Within r2SCAN+rVV10, a (110)-oriented GeHg2Se4 surface (P-42m) is found to have a surface energy γ of 0.40 J m⁻².

a (001)-oriented zinc germanium diarsenide surface (P-4m2) was studied in r2SCAN+rVV10, where its surface energy γ equals 0.80 J m⁻².

a (101)-oriented B3Ni12P surface (Pm) (ISPIN = 1) was studied in DFT (PBEsol), where its surface energy γ equals 2.39 J m⁻².

a (101)-oriented Co3Fe8Pt surface (I4/mmm) was studied in DFT (r2SCAN), where its surface energy γ equals 2.62 J m⁻².

The (001) surface of Ni2Cu3Zn4Ga (P4/mmm) (no spin) was studied in DFT (r2SCAN), where its surface energy γ equals 1.56 J m⁻².

Within DFT (r2SCAN), a (021)-oriented N2O5Zr4 surface (Fmm2) is found to have a surface energy γ of 1.17 J m⁻².

a (11-20)-oriented AlN3OSi2 surface (P63/m) was studied in DFT (r2SCAN), where its surface energy γ equals 2.61 J m⁻².

a (01-18)-oriented Ga4SeY3 surface (R-3m) was studied in DFT (r2SCAN), where its surface energy γ equals 0.98 J m⁻².

a (20-1)-oriented monoclinic gadolinium sesquioxide surface (C2/m) was studied in DFT (r2SCAN), where its surface energy γ equals 0.87 J m⁻².

The (10-10) surface of LuAlO3 (P63/mmc) was studied in DFT (r2SCAN), where its surface energy γ equals 1.10 J m⁻².

a (211)-oriented L12 Ga3Sc surface was studied in DFT (r2SCAN), where its surface energy γ equals 1.05 J m⁻².

Within DFT (r2SCAN), a (10-13)-oriented Hg4NaPd3Tl surface (P6/mmm) is found to have a surface energy γ of 0.63 J m⁻².

a (10-3)-oriented Ca3HfLaO9Ta surface (P21/c) was studied in DFT (r2SCAN), where its surface energy γ equals 1.23 J m⁻².

Within DFT (r2SCAN), a (111)-oriented Ga11Ge12Sr4 surface (Pm-3n) is found to have a surface energy γ of 0.70 J m⁻².

The (021) surface of AlNbO3 (Pca21) was studied in DFT (r2SCAN) (remark: may be polar), where its surface energy γ equals 1.68 J m⁻².

a (112)-oriented MgMnS2 surface (P-4m2) was studied in DFT (r2SCAN), where its surface energy γ equals 0.66 J m⁻².